Computed values

* O interstitial near the Al2O3/Al0.25Ga0.75N(0001) interface, 5.9 Å into the Al0.25Ga0.75N from interface 1, the Ga face, (0001), of Al0.25Ga0.75N against Al2O3, bonded to 1 Al + 3 Ga at charge +2, bonded to 1 Al + 2 Ga at charge -2, Fermi level at the VBM of Al0.25Ga0.75N, against O2 molecules: HSE (remark: one site in one model; not checked against measurements) formation energy of the defect with charge q = 0 1.38 eV, formation energy of the defect with charge q = -1 4.92 eV
* reactant-side complex (gas-phase ligand exchange, AlH2(C2H5) + BH3 → AlH3 + BH2CH2CH3), singlet state: ωB97X-D3(BJ) ΔS with respect to the free reactants at 298 K and 1 bar -149.3 J/(mol K), bond length d_Al–B of the additional bond between the two reacting species 2.17 angstrom, Mayer bond order of the additional Al–B bond between the two reactants 0.38, bond length d_H–B of the additional bond between the two reacting species 1.28 angstrom, Mayer bond order of the additional H–B bond between the two reactants 0.53, net Hirshfeld charge on the first reactant moiety 0.21 e
* zinc-blende GaAs (F-43m), Au on Ga's site, charge +1, spin 3/2, about C3v symmetry, nucleus: As with 3 Ga at 2.45 to 2.46 Å and 1 Au at 2.52 Å, 2.52 Å from the atom with the most spin, mean of 3 alike: DD-PBE0 on HSE06 geometries (remark: the ground state is unsure) Voronoi spin population of the atom 0.246 electrons
* Si0.5Ge0.5(100)-(2×1):Cl surface with one Cl bonded to each dimer atom, one impact of a neutral 25 eV Kr atom, at normal incidence onto a 0 K slab, aimed 0.1 Å from the highest Si, flight line 0.64 Å from Cl (height 1.9 Å above the top) and 0.10 Å from Si (at the top): r2SCAN+rVV10 on r2SCAN geometries (remark: not checked against measurements; one trajectory, not a mean) E(relaxed slab) + E(departed species at rest) − E(initial slab) − E(free projectile) 5.18 eV